Computed values

a layer of atomic O on the Co/Si-terminated CoSi(100) surface, 5.1 O atoms/nm² | rev-vdW-DF2 (remark: this method missed its lab check on pure metals; the clean slab may be magnetic) | average binding energy per O with μ_O = E(H2O, g) − E(H2, g), negative if exothermic: -0.34 eV
a layer of atomic O on the Si-terminated tetragonal MoSi2(112) surface, 9.7 O atoms/nm² | BEEF-vdW on rescaled rev-vdW-DF2 geometries (remark: the same calculation in rev-vdW-DF2 missed its lab check on pure metals; the layer reconstructs the surface, and other reconstructions may be lower; metastable, as a structure with another adatom moved lies lower) | average binding energy per O with μ_O = E(H2O, g) − E(H2, g), negative if exothermic: -1.14 eV
atomic O adlayer on the Ni/Si-terminated NiSi(010) surface, axes b < a < c, 10.4 O atoms/nm² | r²SCAN+rVV10 on rescaled rev-vdW-DF2 geometries (remark: the same calculation in rev-vdW-DF2 missed its lab check on pure metals) | average binding energy per O with μ_O = E(H2O, g) − E(H2, g), negative if exothermic: -1.33 eV